DFT results

Q: What does RPBE give for diffusion of the Ir self-interstitial along the coincidence interface of IrAl(110) with O-terminated α-quartz SiO2(0001) (matched at 10:6 surface cells, rotated by 0°, SiO2 strained by 1.4% and -0.6%) (remark: the same calculation in r2SCAN missed its lab check; an idealized interface; metastable, as the host can rebuild around the defect)?
A: The segregation energy from the same defect in bulk IrAl (negative if bound) is -5.46 eV.

Task: estimate the HSE06 result for an Ir_{Si} center in zinc-blende GeSi (remark: unreliable, as a larger cell changes the relaxation energy greatly).
Answer: relaxation energy (electron capture at charge +1) 0.18 eV and mean phonon energy (electron capture at charge +1) 29 meV